Computed values

According to PBE+D3(BJ), a neutral Te vacancy in defect chalcopyrite CdGa2Te4 [I-4] (35-atom cell, from the pure elements) (remark: doubtful: it includes the strain energy of another functional's geometry) has an E$_{f}$ of 2.13 eV.
At the r2SCAN+D3(BJ) level, a neutral vacancy on the tellurium sublattice (VTe) (6-fold site) in alpha-diantimony tritelluride (Sb-rich case, periodic cell with 35 atoms) shows an E$_{f}$ of 1.79 eV.
According to PBE+D3(BJ), a neutral vacancy on the sulfur sublattice (VS) (site 4 of 8) in Mo$_{2}$NbS$_{8}$W [P3m1, #156] (36-atom cell, μ$_{i}$ = μ$_{i}$(pure element)) has an E$_{f}$ of 2.84 eV.
According to DFT (PBEsol), the neutral fluorine interstitial (F$_\text{i}$) in zincblende Si$_{0.5}$Ge$_{0.5}$ [F$\bar{4}$3m, #216] (Si-rich case, periodic cell with 32 atoms) has an E$_{f}$ of -1.37 eV.
At the DFT (PBE) level, the neutral arsenic self-interstitial (As$_\text{i}$) in B3 aluminium arsenide (As-rich case, periodic cell with 54 atoms) (remark: doubtful) shows an E$_{f}$ of 3.30 eV.
According to DFT (PBE), a neutral lattice vacancy (VGe) in simple cubic germanium (32-atom cell, μ$_{i}$ = μ$_{i}$(pure element)) (remark: doubtful) has an E$_{f}$ of 0.57 eV. Experimentally, Ge (diamond cubic, Fd-3m) has a vacancy formation energy of 2 eV (approximate, charged vacancies, quenching).
According to PBE+D3(BJ), a neutral W vacancy (site 2 of 3) in W2S3Se [P-6m2] (36-atom cell, from the pure elements) has an E$_{f}$ of 5.28 eV.
At the DFT (PBEsol) level, a neutral vacancy on the silicon sublattice (VSi) (next to 1 C) in CSi$_{3}$ [P3m1, #156] (C-rich case, periodic cell with 36 atoms) shows an E$_{f}$ of -0.73 eV.
At the PET-OMat-S+D3(BJ) (machine-learned potential) level, a neutral vacancy on the arsenic sublattice (VAs) (next to 4 Ga) in AlAs$_{4}$Ga$_{2}$In [R3m, #160] (32-atom cell, μ$_{i}$ = μ$_{i}$(pure element)) (remark: doubtful) shows an E$_{f}$ of 3.02 eV.
According to PBE+D3(BJ), a neutral missing sulfur atom in Mo2SSeTe2 [P3m1] (24-atom supercell, referenced to the pure elements) has an E$_{f}$ of 3.80 eV.
At the r2SCAN meta-GGA level, a neutral Si-on-Rh antisite in ThRhSi3 [I4mm] (25-atom cell, from the pure elements) shows an E$_{f}$ of 4.25 eV.
According to DFT (PBE), a neutral scandium-on-indium antisite (ScIn) (site 2 of 2) in In$_{2}$N$_{8}$Sc$_{5}$Y [R3m, #160] (48-atom cell, μ$_{i}$ = μ$_{i}$(pure element)) has an E$_{f}$ of -4.43 eV.
According to DFT-LDA, a neutral vacancy on the gallium sublattice (VGa) (site 1 of 5) in AlGa$_{5}$Sb$_{6}$ [P3m1, #156] (36-atom cell, μ$_{i}$ = μ$_{i}$(pure element)) (remark: doubtful: it includes the strain energy of another functional's geometry) has an E$_{f}$ of 2.18 eV.
At the DFT-LDA level, a neutral vacancy on the selenium sublattice (VSe) (site 2 of 3) in BiSb$_{3}$Se$_{3}$Te$_{3}$ [Cm, #8] (30-atom cell, μ$_{i}$ = μ$_{i}$(pure element)) (remark: doubtful: it includes the strain energy of another functional's geometry) shows an E$_{f}$ of 1.74 eV.
At the WC level, a neutral scandium-on-indium antisite (ScIn) (site 2 of 3) in ordered Sc$_{0.5}$In$_{0.5}$N [Amm2, #38] (24-atom cell, μ$_{i}$ = μ$_{i}$(pure element)) (remark: doubtful: it includes the strain energy of another functional's geometry) shows an E$_{f}$ of -4.85 eV.
According to PET-MAD-S 1.6 (machine-learned potential), a neutral lattice vacancy (VAl) in hcp aluminium [P6$_{3}$/mmc, #194] (48-atom cell, μ$_{i}$ = μ$_{i}$(pure element)) has an E$_{f}$ of 0.70 eV. Measurements on Al (fcc, Fm-3m) find a vacancy formation energy of 0.67 eV (weighted average of published experiments).